Simulation summary

Within r2SCAN+rVV10, Ba3CeTh2As6 in C2/m is found to have a Ba 5p orbital occupancy per atom of 6.0, a centre of gravity of the occupied Ba 5p states with respect to the top of the valence band of -12.73 eV, a Ce 5d orbital occupancy per atom of 2.2, a Ce 4f orbital occupancy per atom of 1.0, a centre of gravity of the occupied Ce 4f states with respect to the top of the valence band of -0.49 eV and a Th 6d orbital occupancy per atom of 2.4.

Rh₃SbTe in Pmc2₁, #26 was studied in r2SCAN meta-GGA, where its Te 5s orbital occupancy per atom equals 1.7, its centroid of the occupied Te 5s PDOS (EF = 0) equals -12.61 eV, its Te 5p orbital occupancy per atom equals 3.9 and its centroid of the occupied Te 5p PDOS (EF = 0) equals -4.58 eV.

Within r2SCAN+U, potassium zinc nickel fluoride (K₃ZnNi₂F₉) in P3̄m1, #164 is found to have a K 3p orbital occupancy per atom of 6.0, a centre of gravity of the occupied K 3p states with respect to the top of the valence band of -10.42 eV, a Zn 3d orbital occupancy per atom of 10, a centre of gravity of the occupied Zn 3d states with respect to the top of the valence band of -3.04 eV, a Ni 3d orbital occupancy per atom of 8.1 and a centre of gravity of the occupied Ni 3d states with respect to the top of the valence band of -1.44 eV.

Within r2SCAN+rVV10, C₁₅H₁₂Cl₂O₂ in P1̄, #2 is found to have a Cl 3p orbital occupancy per atom of 5.1 and a centre of gravity of the occupied Cl 3p states with respect to the top of the valence band of -3.03 eV.